Compound	System	Method	Remark	Result
β-Si3N4(0001) with 6.0 OH and 6.0 NH per nm², carrying the product of O-H* + RuCpEt(CO)2 → O-Ru(C5H5)(CO)2* + C2H6	reaction Ru(C5H5)(CO)2* + H2 → RuH(CO)2* + CpH, 1.50 nm² cell, gas at 10 Pa	transition-state theory on r2SCAN+rVV10	not checked against measurements; a lower path may exist; the slab has a lower form; with estimated vibrations	log10 of the net rate per site in s⁻¹ at 150 °C, ignoring competing reactions -17.8; log10 of the net rate per site in s⁻¹ at 250 °C, ignoring competing reactions -13.7; log10 of the net rate per site in s⁻¹ at 350 °C, ignoring competing reactions -11.0; log10 of the net rate per site in s⁻¹ at 450 °C, ignoring competing reactions -8.9
clean W(110) surface	reaction C3H9Si* → CH3* + C2H6Si* at a full inhibitor layer of chlorotrimethylsilane (bound by SiMe3Cl → SiC3H9* + Cl*; 2.0 per nm²), simulation cell cross-section 1.48 nm²	transition-state theory on rev-vdW-DF2//r2SCAN+rVV10	r2SCAN+rVV10 missed its lab check on layers' densities and losses; the products may lie far above their lowest places; with estimated vibrations	base-10 logarithm of the reverse rate coefficient in s⁻¹ at 250 °C 11.1
hydroxylated monoclinic HfO2(-111), with 2.3 terminal OH and 2.3 bridging OH per nm²	reaction O-H* + MoF6 → O-MoF5* + HF (with that O pulled off the surface), 1.31 nm² cell	rev-vdW-DF2//r2SCAN+rVV10	not checked against measurements; the gaseous product is hardly bound there	final-state energy with products adsorbed, relative to reactants at infinite separation -1.67 eV
hydroxylated h-La2O3(0001) with 10.0 OH nm⁻²	reaction [C6H5N]H* + Hf(NMe2)4 → [C6H5N]Hf(NMe2)3* + HNMe2 (Hf(NMe2)4 = tetrakis(dimethylamido)hafnium) at a full inhibitor layer of aniline (bound by aniline + OH* → C6H6N* + H2O; 3.3 per nm²), less one molecule per cell,, 1.20 nm² surface unit cell, gas-phase pressure of 10 Pa	transition-state theory on optB88-vdW//r2SCAN+rVV10	not checked against measurements; the slab has a lower form; the surface has many forms, and lower ones may exist; with estimated vibrations	log10 of the net rate per site in s⁻¹ at 150 °C, ignoring competing reactions -5.7; log10 of the net rate per site in s⁻¹ at 250 °C, ignoring competing reactions -5.6; log10 of the net rate per site in s⁻¹ at 350 °C, ignoring competing reactions -5.8
clean Co(0001) surface	reaction [C2H5O]* + HfCl4 → Cl* + [C2H5O]HfCl3 at a full inhibitor layer of ethanol (bound by EtOH → C2H5O* + ½ H2; 5.4 per nm²), 1.47 nm² surface unit cell, gas-phase pressure of 10 Pa	transition-state theory on rev-vdW-DF2//r2SCAN+rVV10	not checked against measurements; a lower path may exist; from a constrained structure, not a true saddle; the top may be a constrained point on the way into the layer; with estimated vibrations	log10 of the net rate per site in s⁻¹ at 150 °C, ignoring competing reactions -8.8; log10 of the net rate per site in s⁻¹ at 250 °C, ignoring competing reactions -7.2; log10 of the net rate per site in s⁻¹ at 350 °C, ignoring competing reactions -6.1
TiN(100) (clean surface)	tris(methylcyclopentadienyl)yttrium adsorbed, 1.16 nm² surface unit cell, gas-phase pressure of 10 Pa	transition-state theory on r2SCAN+rVV10	not checked against measurements	log10 of the equilibrium fractional coverage of the molecular (non-dissociated) precursor state at 250 °C, ignoring its reactions -3.8
clean Cu(111) surface	bis(ethylcyclopentadienyl)ruthenium adsorbed on a full inhibitor layer of thiophene (bound by thiophene → C4H3S* + ½ H2; 4.7 per nm²), 1.48 nm² surface unit cell, gas-phase pressure of 10 Pa	transition-state theory on rev-vdW-DF2//r2SCAN+rVV10	not checked against measurements; with estimated vibrations	log10 of the equilibrium fractional coverage of the molecular (non-dissociated) precursor state at 250 °C, ignoring its reactions -8.8
native oxide of Co metal (wurtzite CoO(0001) model, 5.7 bridging OH groups per nm²)	reaction C6H11* + H2O → C6H12O + H* at a full inhibitor layer of 3-hexyne (bound by hexyne + H* → C6H11*; 2.8 per nm²), simulation cell cross-section 1.40 nm²	r2SCAN+rVV10	this method missed its lab check on layers' densities and losses; a higher saddle may lie on the way; a lower path may exist	energy of the transition state with respect to the separated reactants 1.23 eV
methylated amorphous SiO2 (a model of SiOCH), with 2.8 Si-CH3 and 1.4 OH per nm², carrying the product of Mo(CO)6 → Mo(CO)5* + CO	reaction Mo(CO)5* + H2 → Mo(CO)5(H2) (which leaves the surface), 1.45 nm² surface unit cell, gas-phase pressure of 10 Pa	transition-state theory on rev-vdW-DF2//r2SCAN+rVV10	not checked against measurements; one patch of a glass that a learned potential made; the slab may have a lower form	Arrhenius activation energy of the surface reaction starting from the adsorbed state at 250 °C 0.47 eV; base-10 logarithm of the unimolecular rate constant from the adsorbed state in s⁻¹ at 250 °C 7.2; base-10 logarithm of the reverse rate coefficient in s⁻¹ at 250 °C 9.4; log10 of the reaction probability at 250 °C -5.2
amorphous Al2O3 with 7.2 OH per nm²	reaction GaCl3 → GaCl2* + Cl* at a full inhibitor layer of aniline (bound by aniline + OH* → C6H6N* + H2O; 4.5 per nm²), less one molecule per cell,, 1.11 nm² cell	r2SCAN+rVV10	not checked against measurements; one patch of a glass that a learned potential made; the slab has a lower form	final-state energy with products adsorbed, relative to reactants at infinite separation -1.54 eV
clean Mo(110) surface	reaction Al(iBu)3 → Al(iBu)2* + iBu* (Al(iBu)3 = triisobutylaluminium) at a full inhibitor layer of aniline (bound by aniline → C6H6N* + ½ H2; 2.6 per nm²), 1.54 nm² surface unit cell, gas-phase pressure of 10 Pa	transition-state theory on r2SCAN+rVV10	not checked against measurements; from a constrained structure, not a true saddle; the final products' energy is unknown; with estimated vibrations	log10 of the net rate per site in s⁻¹ at 150 °C, ignoring competing reactions -38.8; log10 of the net rate per site in s⁻¹ at 250 °C, ignoring competing reactions -32.1; log10 of the net rate per site in s⁻¹ at 350 °C, ignoring competing reactions -27.5
amorphous TiO2 with 4.1 OH per nm², carrying the product of O-H* + Mo(NtBu)2(NMe2)2 → O-Mo(NtBu)2(NMe2)* + HNMe2	reaction Mo(NtBu)2(NMe2)* + H2 → MoH(NtBu)2* + HNMe2 (with further changes of bonds), 1.46 nm² cell	rev-vdW-DF2//r2SCAN+rVV10	not checked against measurements; one patch of a glass that a learned potential made; other bonds change too; the precursor's own reaction is doubtful	ΔE‡ (from the adsorbed state) 0.52 eV; energy of the transition state with respect to the separated reactants 0.41 eV; final-state energy with products adsorbed, relative to reactants at infinite separation -0.51 eV; overall reaction energy, separated reactants to separated products 0.43 eV; ΔE_des (gaseous product) 0.94 eV